First-principles data

Compound	Space group	Theory	D(E) averaged from about 0.4 eV below to about 0.4 eV above E_F [states/eV per atom]
niobium tungsten carbide (NbW₂C₃)	P6̄m2	optB88-vdW	0.393